With r2SCAN+D3(BJ), we obtain for Al2SSe2 (C2/m) a shortest distance from Al to another atom of 2.289 Å.